Calculated properties

* CuNbO3 (R-3): MACE-MPA-0 (machine-learned potential) (remark: without LO-TO splitting) highest Γ-point phonon frequency 674 cm⁻¹
* hexagonal Zr₆GeP₂ (P6̄2m): SevenNet-0 (machine-learned potential) (remark: without LO-TO splitting) highest Γ-point phonon frequency 294 cm⁻¹
* cubic IrCoMoGe (F4̄3m): PET-OMat-S (machine-learned potential) (remark: without LO-TO splitting) highest Γ-point phonon frequency 229 cm⁻¹
* tetragonal InCuSiTe₄ (I4̄): PBEsol (remark: without LO-TO splitting) highest Γ-point phonon frequency 348 cm⁻¹
* monoclinic ZnIn₂Te₂ (P2₁/m): PET-OMAD-S (machine-learned potential) (remark: without LO-TO splitting) highest Γ-point phonon frequency 173 cm⁻¹
* BaNdPt4 (F-43m): MACE-MPA-0 (machine-learned potential) (remark: without LO-TO splitting) highest Γ-point phonon frequency 181 cm⁻¹
* PdO2F (C2221): PET-OMat-S (machine-learned potential) (remark: without LO-TO splitting) highest Γ-point phonon frequency 1035 cm⁻¹
* orthorhombic Cu₄Sr₂Ba (Immm): PET-OMat-S (machine-learned potential) (remark: without LO-TO splitting) highest Γ-point phonon frequency 151 cm⁻¹
* monoclinic C₂₀H₁₂As₄S₄ (C2/c): rVV10 (remark: without LO-TO splitting) highest Γ-point phonon frequency 3158 cm⁻¹
* orthorhombic Ga₄N₂PSb (Amm2): PET-MAD-S 1.6 (machine-learned potential) (remark: without LO-TO splitting) highest Γ-point phonon frequency 494 cm⁻¹
* tetragonal PtCoLa₂C (P4/mmm): MACE-MPA-0 (machine-learned potential) (remark: without LO-TO splitting) highest Γ-point phonon frequency 758 cm⁻¹
* WRh2 (I4/mmm): HSE12s (remark: without LO-TO splitting) highest Γ-point phonon frequency 231 cm⁻¹